DFT results

Calculations on the recoil ejection of HfS from the surface of initially bare monoclinic HfO2(-111), then modified (O replaced by S: 3.1 per nm²) (kick along the outward normal to the group HfS as a whole with ligands that it shared with its neighbours, which has 4 Hf-O, 1 Hf-S and 1 S-Hf bonds to the surface and whose Hf lies 1.48 Å below the highest atom, 1.31 nm² cell at 0 K) with RPBE on r2SCAN geometries (remark: not checked against measurements) yield an energy to remove a neutral HfS fragment to infinity without any relaxation of 14.95 eV.
With r²SCAN, we obtain for the recoil ejection of SiBr from the surface of Si(111), with one H on each top Si atom, then modified (H replaced by Br: 2.6 per nm²) (kick along the outward normal to the group SiBr as a whole, which has 3 Si-Si bonds to the surface and whose Si lies 2.25 Å below the highest atom, 1.15 nm² cell at 0 K) (remark: this method missed its lab check on differences between elements' cohesive energies) an energy to remove a neutral SiBr fragment to infinity without any relaxation of 6.30 eV.
Calculations on the recoil ejection of SiF from the surface of β-Si3N4(0001) with 6.0 NH2 and 6.0 NH per nm², then modified (NH2 replaced by F: 0.7 per nm²) (T = 0 K, supercell area 1.50 nm², outward normal recoil of the whole SiF species, with its Si atom 2.32 Å deeper than the topmost atom and 3 Si–N bonds to the surface) with PBEsol on r2SCAN geometries (remark: not checked against measurements) yield an energy to remove a neutral SiF fragment to infinity without any relaxation of 13.34 eV.
Calculations on the recoil ejection of GeO from the surface of O/Ge(100) at a coverage of 1.6 nm⁻² (substrate initially bare with p(2×2) buckled dimers) (outward-normal kick to the whole GeO group incl. shared ligands, 3 Ge-Ge, 1 Ge-O and 1 O-Ge bonds to the surface, Ge 0.82 Å below the highest atom, 1.28 nm² cell, 0 K) with HSE06 on r2SCAN geometries (remark: the same calculation in r2SCAN missed its lab check on differences between elements' cohesive energies) yield an energy to remove a neutral GeO fragment to infinity without any relaxation of 5.62 eV.